Pb1 Sn1 Ta2 Ti4 [C2]
functional: DFT-HSE06
remark: doubtful: it includes the strain energy of another functional's geometry
energy of mixing from Ti6SnPb and Ta6SnPb in the F4132 structure: 8.280 meV/atom